At the HSE06 on r²SCAN geometries level, an O atom (bonded to 2 In and 2 Zn; 3.70 Å from the defect) at interstitial H (charge +1; as a hydroxyl; nearest metals Ga at 2.5 Å, In at 2.7 Å, Zn at 3.0 Å, In at 3.2 Å and Ga at 3.6 Å) in amorphous InGaZnO4 (cooled at 270 K/ps) (remark: such values missed their lab check; a learned potential made the glass) shows a NQCC C_Q for ¹⁷O of -1.81 MHz.